Within DFT (r2SCAN), GdY₃V₄O₁₆ (C222) is found to have a spontaneous magnetization of 0.25 T.
Ba₆RuAu (R3̄) was studied in DFT (r2SCAN), where its spontaneous magnetization equals 0.031 T and its Fermi-level spin polarization equals -4 %.
Within DFT (r2SCAN), Y₆FeAl₂ (P6̄2m) is found to have a spontaneous magnetization of 0.060 T and a Fermi-level spin polarization of 26 %.
Zr₂NiGa₂ (C2/m) was studied in DFT (r2SCAN), where its spontaneous magnetization equals 0.067 T and its Fermi-level spin polarization equals -26 %.
Within DFT (r2SCAN), Ta4Ru5Sn (P4/mmm) is found to have a spontaneous magnetization of 0.17 T and a Fermi-level spin polarization of 58 %.
TiMnFe₂ (P4/mmm) was studied in DFT (r2SCAN), where its spontaneous magnetization equals 1.47 T and its Fermi-level spin polarization equals -78 %.
Within DFT (r2SCAN), YSc₅In₃ (P6₃/mcm) is found to have a spontaneous magnetization of 0.15 T and a Fermi-level spin polarization of 77 %.
Within DFT (r2SCAN), Fe2Ni (Cmcm) is found to have a spontaneous magnetization of 2.20 T and a Fermi-level spin polarization of -63 %.
Within DFT (r2SCAN), RbNa₄Ag₃F₁₂ (Im3̄) is found to have a spontaneous magnetization of 0.082 T and a Fermi-level spin polarization of 100 %.
Within DFT (r2SCAN), RbNiPuS₃ (Cmcm) is found to have a spontaneous magnetization of 0.23 T.
Ba₅InGe₂ (I4/mcm) was studied in DFT (r2SCAN), where its spontaneous magnetization equals 0.029 T and its Fermi-level spin polarization equals -63 %.
Within r²SCAN+U, Pu₂ClF₄ (R3̄m) is found to have a spontaneous magnetization of 1.11 T and a Fermi-level spin polarization of 100 %.
Fe2Pd6Ge (Fmmm) was studied in DFT (r2SCAN), where its spontaneous magnetization equals 0.70 T and its Fermi-level spin polarization equals -33 %.
Within DFT (r2SCAN), Ni₃RhPd (P1̄) is found to have a spontaneous magnetization of 0.72 T and a Fermi-level spin polarization of -75 %.
NaCuNpCl₆ (P3̄1c) was studied in r²SCAN+U+rVV10, where its spontaneous magnetization equals 0.16 T.
Within DFT (r2SCAN), MgFePt₆ (P4/mmm) is found to have a spontaneous magnetization of 0.46 T and a Fermi-level spin polarization of 17 %.